Within MEAM (force field), Pt2Mo-type VNi2 in Immm (+1.6% biaxial strain in the (010) plane, other dimensions held) (remark: doubtful: it relaxed to a cell whose proportions differ from the given one's by over 8%) is found to have a lowest q = 0 optical phonon frequency ν_opt (minus sign if imaginary) of 199.4 cm^-1.

Within r²SCAN+D3(BJ), LiYBr₄ in C2/m, no. 12 is found to have an average volume per atom of 29.3 A^3/atom.

Within r2SCAN meta-GGA, Cd2Mg2S3Se in Amm2 is found to have a heat of formation of -1.21 eV/atom.

Nb3WO8 in Pm-3m (+0.8% uniaxial strain along [111]) was studied in r2SCAN meta-GGA, where its lowest q = 0 optical phonon frequency ν_opt (minus sign if imaginary) equals -154.1 cm^-1.

KNaMg₂Ge₄O₁₀F₂ in C2/m, no. 12 was studied in SOGGA11 (remark: doubtful: it includes the strain energy of another functional's geometry), where its heat of formation equals -1.89 eV/atom.

Pt₃Ge in Pm3̄m, no. 221 (on the lattice of Ni3Ge) was studied in PBEsol+SOC, where its DOS within ~0.2 eV of E_F equals 0.333 states/eV per atom.

W₂GaC in P6₃/mmc, no. 194 (at 4.5 GPa) was studied in HSE12, where its DOS within ~0.2 eV of E_F equals 0.370 states/eV per atom.

Within DFT-LDA, Co₂PbGe₂ in P3̄m1, no. 164 (remark: without LO-TO splitting) is found to have a highest phonon wavenumber at q = 0 (without LO–TO splitting) of 323 cm^-1.

HfTiSe₂Te₂ in P2/m, no. 10 (+1% uniaxial strain along [010]) was studied in r²SCAN-L, where its DOS within ~0.2 eV of E_F equals 0.242 states/eV per atom.

Al₂AsSb in R3m, no. 160 (-0.5% uniaxial strain along [11-20]) was studied in DFT (PBEsol), where its total energy per atom referenced to zero strain equals 0.189 meV per atom and its uniaxial tensile stress (negative in compression) equals -0.441 GPa.

Na2AlI3 in Immm was studied in PET-MAD-S 1.6 (machine-learned potential), where its G_VRH equals 8.14 GPa, its polycrystalline Young's modulus (Hill) equals 21.28 GPa, its polycrystalline Poisson's ratio ν (Hill average) equals 0.307, its polycrystalline longitudinal sound velocity equals 2.825 km/s, its shear sound speed (polycrystalline) equals 1.491 km/s and its Θ_D (elastic) equals 152.8 K.

SrRu2O6 in P-31m (+1.6% biaxial strain in the (10-10) plane) was studied in HISS (remark: doubtful: the cells may differ in a second way, such as a distortion that only some of them made, so their differences needn't come from the stated change), where its average volume per atom equals 13.5 A^3/atom.

Within HISS+SOC, Zn₂SnTe₂Se₂ in P2, no. 3 is found to have an average volume per atom of 28.7 A^3/atom.

Within MACE-MPA-0 (machine-learned potential), La₂PdCu in P4/mmm, no. 123 is found to have a G_VRH of 15.62 GPa, a polycrystalline Young's modulus (Hill) of 42.66 GPa, a C11 of 78.03 GPa, a C12 of 43.57 GPa, a C13 of 39.26 GPa and a C33 of 74.90 GPa.

Within RPA@r²SCAN, SbRh₃ in Pm3̄m, no. 221 is found to have a heat of formation of -0.29 eV/atom.

InAlSb₂ in R3m, no. 160 was studied in DFT-LDA (remark: doubtful: it includes the strain energy of another functional's geometry), where its heat of formation equals -0.09 eV/atom.

AgIn2PS2 in I-4m2 was studied in DFT-LDA, where its heat of formation equals -0.42 eV/atom.

Within r2SCAN meta-GGA, Sc₂InAlN₄ in Pm, no. 6 (+2% uniaxial strain along [010], other dimensions held) (remark: without LO-TO splitting) is found to have a highest phonon wavenumber at q = 0 (without LO–TO splitting) of 659 cm^-1.

Within EAM (force field), TaTiMo₃ in I4mm, no. 107 is found to have a bulk modulus B_0 of 210 GPa.

MgLaNO in Pmc2₁, no. 26 was studied in r²SCAN+D3(BJ)-ATM, where its heat of formation equals -2.14 eV/atom.

RbCeS₂ in R3̄m, no. 166 (+1.2% uniaxial strain along [1-100]) was studied in PBEsol+SOC, where its computed electronic band gap equals 0.00 eV.

Within PET-MAD-S 1.6 (machine-learned potential), Zr₂TiCu in P4₂/mmc, no. 131 is found to have an average volume per atom of 18.5 A^3/atom.

In₄NAs₂P in R3m, no. 160 was studied in DFT (PBEsol), where its DOS within ~0.2 eV of E_F equals 0.112 states/eV per atom, its G_VRH equals 25.53 GPa, its polycrystalline Young's modulus (Hill) equals 67.86 GPa, its C11 equals 100.2 GPa, its C12 equals 48.29 GPa and its C13 equals 43.21 GPa.

Within PET-OMat-S (machine-learned potential), Ni6Zn2N in Fm-3m is found to have a heat of formation of -0.20 eV/atom.

Mg₂Pd in P3̄m1, no. 164 was studied in r2SCAN meta-GGA, where its average volume per atom equals 17.3 A^3/atom.

BaMgO₂ in P3₁21, no. 152 was studied in r2SCAN meta-GGA, where its lowest q = 0 optical phonon frequency ν_opt (minus sign if imaginary) equals 85.07 cm^-1, its lattice thermal conductivity at 300 K, averaged over x, y and z equals 4.337 W/mK, its phonon thermal conductivity perpendicular to the c-axis at 300 K equals 4.267 W/mK, its κ_L along the c axis at 300 K equals 4.476 W/mK and its κ_l,avg (300 K, no isotope scattering) equals 4.358 W/mK.

Within OFR2, NiAgIn4 in P4/mmm is found to have an average volume per atom of 21.2 A^3/atom.

Within HSE06 hybrid DFT, Al₂B₂N₂SbAs in Cm, no. 8 is found to have an average volume per atom of 13.3 A^3/atom.

NaBa4CuC2O10 in I-42m was studied in r2SCAN meta-GGA (remark: without LO-TO splitting), where its highest phonon wavenumber at q = 0 (without LO–TO splitting) equals 1449 cm^-1.

Within r2SCAN meta-GGA, NiAl₂ in P3̄m1, no. 164 is found to have a density of 4.636 g/cm³, an average distance from each atom to its closest neighbor of 2.456 angstrom, an a of 2.772 angstrom, a c-axis lattice parameter of 6.065 angstrom and an Al-site bond length averaged over the 12 nearest neighbours of 2.708 angstrom.

Within DFT (PBEsol), Cd₂Mg₅S₇ in R3m, no. 160 is found to have an ε(0) of 7.4.

chalcopyrite MgSiP2 in I-42d was studied in r2SCAN meta-GGA, where its C33 equals 90.00 GPa, its C44 equals 57.47 GPa, its polycrystalline Poisson's ratio ν (Hill average) equals 0.293, its polycrystalline longitudinal sound velocity equals 7.580 km/s, its shear sound speed (polycrystalline) equals 4.101 km/s and its Θ_D (elastic) equals 495.7 K.